Computed values

r2SCAN meta-GGA run on Al2 B2 Co5 Si1 [P4/mbm] finished: electron occupation of the 2p subshell per boron atom = 2.7, occupied B 2p band center relative to the Fermi level = -5.22 eV
r2SCAN meta-GGA run on Fe3 Mn1 P2 [Pmc21] finished: cell volume per atom = 11.3 Å³ per atom
r2SCAN meta-GGA run on Ge1 Pd2 Zr1 [Cmcm] finished: plasma frequency = 3.94 eV, RMS Fermi velocity = 4.04 ×10⁵ m/s, bulk resistivity × electron mean free path = 13.5 ×10⁻¹⁶ Ω m², ħω_p,min = 3.28 eV, maximum plasma frequency = 4.61 eV, ρ_0λ along the best axis = 10.5 ×10⁻¹⁶ Ω m²
HSE06 hybrid DFT run on Ra2MgPoO6 [Fm-3m] finished: computed band gap = 1.79 eV